* BaOsO3 [Pm-3m]: r2SCAN, for the best-conducting or the mean polarisation lowest plasmon energy for the electric field along the most conductive direction or averaged over directions 1.71 eV